An O atom (bonded to 2 Ga and 1 Zn at 1.79 to 1.91 Å) in low-density amorphous structure of InGaZnO4 at 5.24 grams per cubic centimetre (non-defective cell, melt-quench realization 3) was studied in LAK on r2SCAN geometries (remark: such values missed their lab check; a learned potential made the glass), where its quadrupole coupling C_Q of ¹⁷O equals 3.34 MHz.